Computed values

* HfTa2SnSe8 [P2/m], sheet, 1 layer: HSE06+D3(BJ) electron work function 5.29 eV
* In5AlP4Sb2 [Pmm2], neutral P-on-In antisite (next to 2 P and 2 Sb), 24-atom cell: r2SCAN+D3(BJ) net spin magnetisation per cell 0.000 μB, largest atomic spin magnetic moment 0.000 μB
* PdSrSb(100) surface [I4₁md], 9.0 Å film: HSE06 calculated band-gap energy 0.00 eV
* TaCoNi [I4mm], (100) surface, 7.8 Å film: PBEsol average DOS within approximately ±0.2 eV of the Fermi level 0.770 states/eV per atom, near-E_F spin polarization -19.86 %, largest atomic spin magnetic moment 0.876 μB
* IrYCa, film with its surfaces parallel to the (110) planes, about 7 Å thick, with Mg for the outermost Ca: N12-SX (remark: doubtful: this k-mesh is coarse for a metal) electron work function 3.24 eV
* Cu3Au-type Cu₃Pd, Mg_Pd, 1 in 8: LDA (VWN) (remark: doubtful) average DOS within approximately ±0.4 eV of the Fermi level 0.315 states/eV per atom
* chalcopyrite silver indium disulfide, Nb_In, 1 in 10: TASK net spin magnetisation per cell 2 μB, largest atomic spin magnetic moment 1.387 μB
* PtMn₂Ge [P4/mmm], Si_Ge, 1 in 8: r2SCAN substitutional energy -0.25 eV
* ZnAgAu₂Sc₂Mg₂ [P4̄m2], Au_Zn⁰, 32-atom cell: r2SCAN average DOS within approximately ±0.4 eV of the Fermi level 0.500 states/eV per atom
* NiCu, (001) film, about 12 Å thick, with Ru for the outermost Cu: HSE06 (remark: doubtful) electron work function 4.76 eV
* Pt₂La₂Si₃Ge [Amm2]: r2SCAN calculated band-gap energy 0.00 eV
* Co3Ga2Al [P4/mmm]: HSE06 (remark: doubtful: it includes the strain energy of another functional's geometry) ΔH_f -0.20 eV/atom
* NiTi₂As(001) surface [P2₁/m], 13.1 Å film: PBEsol calculated band-gap energy 0.00 eV
* Ga₂YLaO₆ [R32]: HSE06 (remark: doubtful: the cell and its end members may not have kept one structure) ΔE_mix vs. R3̄c LaGaO₃ and R3̄c YGaO₃ 11.65 meV atom⁻¹
* MgSn3Zn4O8 [Pm], S substituting for O (site 8 of 8), 1 in 16: rVV10 calculated largest energy gap near the Fermi level 1.482 eV, calculated occupied-unoccupied gap 1.482 eV
* BiScBa₂O₆ [Fm3̄m], Oᵢ⁰, 30-atom cell: DSH calculated largest energy gap near the Fermi level 4.785 eV, calculated occupied-unoccupied gap 4.785 eV